DFT results

crystal & symmetry & case & method & result \\
\hline
Rb$_2$OsO$_3$ & No. 176 & 189Os Mössbauer spectrum & r2SCAN+rVV10 & Os quadrupole coupling constant 5.17 mm/s; principal component of the electric field gradient at the osmium site 7.26 ×10²¹ V/m²; asymmetry parameter η of the Os EFG tensor 0.00 \\
NaOs$_2$F$_{11}$ & No. 140 & 189Os Mössbauer spectrum & r²SCAN & Os quadrupole coupling constant 19.24 mm/s; principal component of the electric field gradient at the osmium site 27.0 ×10²¹ V/m²; asymmetry parameter η of the Os EFG tensor 0.01 \\
YbOsB$_2$ & No. 62 & 189Os Mössbauer spectrum & r²SCAN & Os quadrupole coupling constant 14.85 mm/s; principal component of the electric field gradient at the osmium site 20.9 ×10²¹ V/m²; asymmetry parameter η of the Os EFG tensor 0.59 \\
SrScOsO$_6$ & No. 149 & 189Os Mössbauer spectrum & r²SCAN & Os quadrupole coupling constant 10.72 mm/s; principal component of the electric field gradient at the osmium site 15.1 ×10²¹ V/m²; asymmetry parameter η of the Os EFG tensor 0.07 \\
LaOsN$_3$ & No. 14 & 189Os Mössbauer spectrum & r²SCAN & Os quadrupole coupling constant 19.22 mm/s; principal component of the electric field gradient at the osmium site 27.0 ×10²¹ V/m²; asymmetry parameter η of the Os EFG tensor 0.34 \\
HgOsBr$_6$ & No. 15 & 189Os Mössbauer spectrum & r2SCAN+rVV10 & Os quadrupole coupling constant 6.25 mm/s; principal component of the electric field gradient at the osmium site 8.77 ×10²¹ V/m²; asymmetry parameter η of the Os EFG tensor 0.56 \\
CaCoOsO$_6$ & No. 149 & 189Os Mössbauer spectrum & r²SCAN & Os quadrupole coupling constant -11.95 mm/s; principal component of the electric field gradient at the osmium site -16.8 ×10²¹ V/m²; asymmetry parameter η of the Os EFG tensor 0.10 \\
Na2AcOsO6 & P21/c & 189Os Mössbauer spectrum & r²SCAN & Os quadrupole coupling constant 7.71 mm/s; principal component of the electric field gradient at the osmium site 10.8 ×10²¹ V/m²; asymmetry parameter η of the Os EFG tensor 0.67 \\
CsCrOsO$_6$ & No. 149 & 189Os Mössbauer spectrum & r²SCAN & Os quadrupole coupling constant 5.78 mm/s; principal component of the electric field gradient at the osmium site 8.11 ×10²¹ V/m²; asymmetry parameter η of the Os EFG tensor 0.26 \\
Os$_2$OBr$_8$ & No. 12 & 189Os Mössbauer spectrum & r2SCAN+rVV10 & Os quadrupole coupling constant 11.25 mm/s; principal component of the electric field gradient at the osmium site 15.8 ×10²¹ V/m²; asymmetry parameter η of the Os EFG tensor 0.83 \\
manganese hexacyanoosmate(II) & P-31m, no. 162 & 189Os Mössbauer spectroscopy & r²SCAN & Os quadrupole coupling constant -6.57 mm/s; principal component of the electric field gradient at the osmium site -9.23 ×10²¹ V/m²; asymmetry parameter η of the Os EFG tensor 0.00 \\
La$_8$RuPd$_2$ & No. 12 & 99Ru Mössbauer spectrum & r²SCAN & Ru quadrupole coupling constant -0.18 mm/s; principal component of the electric field gradient at the ruthenium site -2.31 ×10²¹ V/m²; asymmetry parameter η of the Ru EFG tensor 0.55 \\
Cs$_2$OsBr$_2$Cl$_4$ & No. 139 & 189Os Mössbauer spectrum & r2SCAN+rVV10 & Os quadrupole coupling constant 25.61 mm/s; principal component of the electric field gradient at the osmium site 36.0 ×10²¹ V/m²; asymmetry parameter η of the Os EFG tensor 0.18 \\
BaOs$_2$P$_2$ & No. 139 & 189Os Mössbauer spectrum & r²SCAN & Os quadrupole coupling constant 17.70 mm/s; principal component of the electric field gradient at the osmium site 24.8 ×10²¹ V/m²; asymmetry parameter η of the Os EFG tensor 0.00 \\
AgSbSe$_2$ & No. 141 & 121Sb Mössbauer spectrum & r²SCAN & Sb quadrupole coupling constant -2.21 mm/s; principal component of the electric field gradient at the antimony site 5.03 ×10²¹ V/m² \\
Tl2BiSbTe4 & P2/m & 121Sb Mössbauer spectrum & r2SCAN+rVV10 & Sb quadrupole coupling constant 0.36 mm/s; principal component of the electric field gradient at the antimony site -0.82 ×10²¹ V/m²; asymmetry parameter η of the Sb EFG tensor 0.82 \\
Na2MnOsO6 & I4/m & 189Os Mössbauer spectrum & r²SCAN & Os quadrupole coupling constant -3.66 mm/s; principal component of the electric field gradient at the osmium site -5.14 ×10²¹ V/m²; asymmetry parameter η of the Os EFG tensor 0.00 \\
CsLiOsCl$_6$ & No. 149 & 189Os Mössbauer spectrum & r2SCAN+rVV10 & Os quadrupole coupling constant -28.72 mm/s; principal component of the electric field gradient at the osmium site -40.3 ×10²¹ V/m²; asymmetry parameter η of the Os EFG tensor 0.00 \\
Li$_3$OsO$_4$ & No. 13 & 189Os Mössbauer spectrum & r²SCAN & Os quadrupole coupling constant 3.40 mm/s; principal component of the electric field gradient at the osmium site 4.77 ×10²¹ V/m²; asymmetry parameter η of the Os EFG tensor 0.02 \\
Hf$_2$OsH$_2$ & No. 139 & 189Os Mössbauer spectrum & r²SCAN & Os quadrupole coupling constant -7.37 mm/s; principal component of the electric field gradient at the osmium site -10.3 ×10²¹ V/m²; asymmetry parameter η of the Os EFG tensor 0.00 \\
HfOsGe & P-62m & 189Os Mössbauer spectrum & r²SCAN & Os quadrupole coupling constant 9.35 mm/s; principal component of the electric field gradient at the osmium site 13.1 ×10²¹ V/m²; asymmetry parameter η of the Os EFG tensor 0.20 \\
KNaOsO$_4$ & No. 82 & 189Os Mössbauer spectrum & r²SCAN & Os quadrupole coupling constant 19.13 mm/s; principal component of the electric field gradient at the osmium site 26.9 ×10²¹ V/m²; asymmetry parameter η of the Os EFG tensor 0.00 \\
osarsite (OsAsS) & P21/c & 189Os Mössbauer spectrum & r²SCAN & Os quadrupole coupling constant -11.85 mm/s; principal component of the electric field gradient at the osmium site -16.6 ×10²¹ V/m²; asymmetry parameter η of the Os EFG tensor 0.08 \\
Ba$_3$Ru$_2$OsO$_9$ & No. 166 & 189Os Mössbauer spectrum & r²SCAN & Os quadrupole coupling constant -1.73 mm/s; principal component of the electric field gradient at the osmium site -2.42 ×10²¹ V/m²; asymmetry parameter η of the Os EFG tensor 0.00 \\
GdOs2B2 & Fddd & 189Os Mössbauer spectrum & r²SCAN & Os quadrupole coupling constant 22.87 mm/s; principal component of the electric field gradient at the osmium site 32.1 ×10²¹ V/m²; asymmetry parameter η of the Os EFG tensor 0.65 \\
Y$_4$OsBr$_4$ & No. 15 & 189Os Mössbauer spectrum & r2SCAN+rVV10 & Os quadrupole coupling constant 12.53 mm/s; principal component of the electric field gradient at the osmium site 17.6 ×10²¹ V/m²; asymmetry parameter η of the Os EFG tensor 0.01 \\
BaOs$_2$F$_{12}$ & No. 2 & 189Os Mössbauer spectrum & r2SCAN+rVV10 & Os quadrupole coupling constant -1.88 mm/s; principal component of the electric field gradient at the osmium site -2.64 ×10²¹ V/m²; asymmetry parameter η of the Os EFG tensor 0.66 \\